| Compound | Symmetry | System | Theory | Remark | Result |
|---|---|---|---|---|---|
| LaPt | Cmcm | - | RPBE + Boltzmann transport | the same calculation in r2SCAN missed its lab check | electron-phonon resistivity at 673 K along [100] 41.9 micro-ohm cm; electron-phonon resistivity at 673 K along [010] 54.7 micro-ohm cm; c-axis phonon-limited resistivity at 673 K 30.3 micro-ohm cm; ρ_ph,avg at 673 K (average over directions) 39.9 micro-ohm cm |
| amorphous In2O3 | - | H atom (of a hydroxyl; nearest O at 0.984 and 2.04 Å; its O has In at 2.18 Å (which has 6 O), In at 2.23 Å (5 O), In at 2.36 Å (6 O)) at interstitial H (charge +1; as a hydroxyl; nearest metals In at 2.5 Å, In at 2.6 Å, In at 2.9 Å, In at 3.1 Å and In at 3.3 Å) | HSE06 on r2SCAN geometries | such values missed their lab check, which had only other elements; a learned potential made the glass; the structure isn't a minimum in HSE06 | ²H quadrupole coupling constant C_Q 0.245 MHz; EFG tensor asymmetry 0.08 |
| amorphous In-Ga-Zn oxide (In:Ga:Zn = 5:1:6) | - | O atom (neighbours Ga at 1.86 Å (which has 4 O), Zn at 1.99 Å (4 O), Zn at 2.05 Å (4 O), Zn at 2.14 Å (4 O)), defect-free, quenched sample 3 | r2SCAN ΔSCF | not checked against measurements; a learned potential made the glass | O 1s core-level binding energy shift relative to the O average in the defect-free film 0.93 eV |
| clean Si(100)-p(2×2) surface with asymmetric dimers | - | Cl atom (bonded to Si of the surface; 1.6 Å above the adsorbate-free surface's top heavy atom) of reacted InCl3 (split into In (on Si) and 3 × Cl (on Si)), adsorbed at a surface density of 0.85 × 10¹⁴ per cm² | r2SCAN+rVV10 | other products may be lower | Cl–Si(surf) bond length 2.09 Å |
| amorphous Si3N4 with 4.3×10¹⁴ cm⁻² NH2 and 4.3×10¹⁴ cm⁻² NH | - | reaction Mo(CO)6 → MoC6O6(NH2)* (in which the surface's Si-N bond parts, with what it took from the surface in brackets) at a full inhibitor layer of HCOOH (bound by HCOOH + NH2* → CHO2* + NH3; 4.3 per nm²), less one molecule per cell,, supercell area 1.16 nm², p_gas = 10 Pa | transition-state theory on r2SCAN+rVV10 | not checked against measurements; an unconfirmed saddle; its edge-sharing tetrahedra may be unusually reactive; one patch of a glass that a learned potential made; the slab has a lower form; with estimated vibrations | log10 of the net rate per site in s⁻¹ at 150 °C, ignoring competing reactions -11.3; log10 of the net rate per site in s⁻¹ at 250 °C, ignoring competing reactions -9.5; log10 of the net rate per site in s⁻¹ at 350 °C, ignoring competing reactions -8.3 |
| gas-phase dissociation TaCl3(OEt) → TaCl2(OEt) + Cl | - | - | B2GP-PLYP-D3(BJ)//ωB97X-D3(BJ) | not checked against measurements | bond dissociation energy (BDE) at 0 K 4.33 eV |
| Mg/Nb co-doped zinc-blende GaN (25% Mg and 12.5% Nb, as fractions of cation sites) | - | fully relaxed Ga30Mg12Nb6N48 supercell, one special quasi-random structure | r2SCAN+rVV10 | not checked against measurements | energy above the wurtzite phase 59.6 meV per formula unit |
| amorphous Ga-Zn oxide (Ga:Zn = 5:1) | - | Ga atom (neighbours O at 1.84, 1.84 and 1.88 Å; H at 1.55 Å; nearest metal Zn at 3.01 Å; 1.55 Å from the defect) at an O vacancy holding one H (charge -1; as H on metal; the missing O was bonded to 2 Ga and 2 Zn; nearest metals Ga at 1.4 Å, Ga at 1.7 Å, Ga at 2.1 Å, Ga at 3.0 Å and Ga at 3.6 Å) | r2SCAN meta-GGA | not checked against measurements; a learned potential made the glass; metals trap two of the electrons, and in HSE06 such forms are almost never as stable as charge +1; without the cell's charged background, about 0.2 eV higher per unit of positive charge; with the core hole its sign may differ | initial-state ΔBE(Ga 1s) vs. the Ga mean in the defect-free film -0.12 eV; initial-state chemical shift of the Ga 1s XPS binding energy from the same atom's defect-free value -0.31 eV |
| amorphous Ga-Zn oxide (Ga:Zn = 1:1) | - | Ga atom (bonded to 4 O; 3.94 Å from the defect) at an O vacancy holding two H (charge 0; as two H on metals; the missing O was bonded to 2 Ga and 1 Zn; nearest metals Ga at 1.8 Å, Zn at 1.9 Å, Ga at 2.2 Å, Zn at 3.2 Å and Ga at 3.2 Å) | r2SCAN meta-GGA | such values missed their lab check; a learned potential made the glass | C_Q (e²qQ/h) of ⁷¹Ga 20.8 MHz; EFG tensor asymmetry 0.40 |
| dissociation of Si3H8* into SiH3SiHSiH3* and H* on the Si-terminated CoSi2(111) surface precovered with 16.1 Si atoms/nm² | - | in-plane cell area 1.12 nm² | RPBE//rev-vdW-DF2 | not checked against measurements | reaction energy at infinite separation of the adsorbed species -0.87 eV |
| a parallel bilayer of InSe sliding from AbbA BccB to AbbA CaaC stacking | - | at +4% biaxial strain, sites lettered from the bottom, anions in capitals | DFT-LDA | not checked against measurements | strained lattice constant a (fixed at the isolated layer's value at this strain) 4.109 Å; change in the vacuum-to-vacuum electric potential difference, top minus bottom -50.7 mV; 2D ferroelectric polarization (half the magnitude of the out-of-plane dipole change per area on switching) 0.224 pC/m; sliding energy barrier 30.15 meV per unit cell; energy barrier per unit area for interlayer sliding 2.062 meV/Å²; maximum interlayer shear stress 447 MPa |
| isolated system of one neutral manganese atom and one neutral arsenic atom | - | zero of energy at infinitely separated atoms, lowest electronic state obtained | scalar-relativistic ωB97M-V | not checked against measurements | interaction energy ΔE_int at 0.6 Å 731.0 eV; interaction energy ΔE_int at 0.7 Å 441.1 eV; interaction energy ΔE_int at 0.8 Å 272.2 eV; interaction energy ΔE_int at 0.9 Å 168.2 eV; interaction energy ΔE_int at 1 Å 104.8 eV; interaction energy ΔE_int at 1.1 Å 66.19 eV |
| Si–O bond cleavage in Si(OH)2F-OSiH3 (a cluster model of SiO2) by OH⁻ in aqueous solution | - | no further explicit waters, etchant at 1 mol/L, associative path | B3LYP-D4/C-PCM | this method missed its lab check; with so few waters the separated reactants lie too high, so the etchant seems too reactive | free energy rise between the two structures that determine the ωB97M-V barrier (25 °C) 66.5 kJ mol⁻¹ |
| CCCO adsorbate on Ru(10-15) | - | - | r2SCAN+rVV10//rev-vdW-DF2 | the same calculation in rev-vdW-DF2 missed its lab check | formation energy relative to CH4(g), H2O(g) and H2(g) 3.98 eV |
| cyclo-CH(O)CH2CHCHCHCHCH2CH adsorbed on Cu(111) | - | - | rev-vdW-DF2 | this method missed its lab check | formation energy relative to H2O(g), CH4(g) and H2(g) 9.22 eV |
| a-GeS2 | - | reaction S-S + HF → S-F + H-S of one molecule with one S-S bond, at one 2.05 Å bond picked for a low transition state and as typical, with the attacked S bonded to 1 S and 1 Ge, and the leaving S to 1 S and 1 Ge at an angle of 100° to the bond | rev-vdW-DF2 on r2SCAN+rVV10 geometries | not checked against measurements; a learned potential made the glass | pre-reactive complex energy relative to the separated reactants (free molecule and empty glass) -0.32 eV |
| SiI3N(C(CH3)(NCH(CH3)2))(CH(CH3)2) adsorbed on Co/Si-terminated CoSi(100) | - | - | r2SCAN+rVV10//rev-vdW-DF2 | the same calculation in rev-vdW-DF2 missed its lab check; an adsorbate has partly split; a lower, chelated state may have been missed; the slab's lower magnetic state isn't used | E_ads (negative if bound) -2.73 eV; formation energy with gas-phase CH4, NH3, SiH4, HI and H2 molecules as reference 2.18 eV |
| gas-phase dissociative ionization e⁻ + SiHMe2 → SiMe2⁺ + H + 2 e⁻ | - | - | B2GP-PLYP-D3(BJ)//ωB97X-D3(BJ) | not checked against measurements | thermochemical onset at 0 K 10.45 eV |
| a free-standing (100) film of 6 cation layers cut from non-polar orthorhombic (Pbcn) ZrO2 | - | indexed on a 5.0 × 5.6 × 5.2 Å cell, with 1 H2O taken up on each face per 29 Å² cell | r2SCAN+rVV10 | not checked against measurements; the Pbcn crystal isn't quite a minimum | mean d(M–OH) for surface OH bonded to 1 cation 2.04 Å; ⟨q_Bader⟩ of μ_1-OH at the surface -0.68 e; average bond length of surface OH bridging 2 metal atoms 2.15 Å; average Bader charge on surface OH groups coordinated to 2 metal atoms -0.67 e |
| Sn_Se defect in a free-standing 1T-SnSe2 monolayer | - | - | r2SCAN+rVV10+SOC | the same atoms are lower as another defect; such values missed their lab check | (2+/1+) thermodynamic transition level above the valence band edge -0.13 eV; (2+/1+) thermodynamic transition level below the conduction band edge 1.21 eV; vacuum-referenced (+2/+1) charge transition level -6.42 eV |
| α-cristobalite SiO2(101) with 4.9 NH2 per nm² | - | band of the rock of CH3 bonded to N (mixed with the rock of CH3 bonded to C; the higher in wavenumber of 2 such; 2 modes per cell) at the reacting site after the step N-H* + Hf(NEtMe)4 → N-Hf(NEtMe)3* + HNEtMe, 1.6 nm² cell | DFT (PBEsol) | not checked against measurements; one of several forms of this termination; the product may have lower forms; rough, from few k-points | IR band intensity per simulation cell (sum over both field directions parallel to the surface) 150 km/mol |
| the gas-phase dissociative ionization e⁻ + BH2(SiH3) → BH2⁺ + SiH3 + 2 e⁻ | - | - | ωB97M-V//ωB97X-D3(BJ) | not checked against measurements | thermochemical onset at 0 K 11.88 eV |
| Si dangling bond (backed by one Ge, one O and one Si) near the interface of HfO2/SiO2 on Si0.75Ge0.25(001) strained to Si | - | 0.6 Å into the Si0.75Ge0.25 from interface 1, the upper (001) face of Si0.75Ge0.25 against SiO2, total charge 0, reaction: Si-H + HF → Si-F + H2 | r2SCAN+rVV10 + transition-state theory with a kT/h prefactor | one path at one site in one model; not checked against measurements | log10(k_f/s⁻¹) with zero-point energy correction at 125 °C 4.3; log10(k_f/s⁻¹) with zero-point energy correction at 400 °C 8.1; log10 k_r (s⁻¹, ZPE-corrected, T = 125 °C) -18.0; log10 k_r (s⁻¹, ZPE-corrected, T = 400 °C) -5.1 |
| an isolated pair of neutral Be and Ga atoms | - | lowest electronic state found | scalar-relativistic r2SCAN | - | energy difference ΔE between the second-lowest and lowest electronic configurations found at a separation of 0.6 Å 0.60 eV; energy difference ΔE between the second-lowest and lowest electronic configurations found at a separation of 0.7 Å 0.09 eV; energy difference ΔE between the second-lowest and lowest electronic configurations found at a separation of 0.8 Å 0.32 eV; energy difference ΔE between the second-lowest and lowest electronic configurations found at a separation of 0.9 Å 0.47 eV; energy difference ΔE between the second-lowest and lowest electronic configurations found at a separation of 1 Å 0.65 eV; energy difference ΔE between the second-lowest and lowest electronic configurations found at a separation of 1.1 Å 0.87 eV |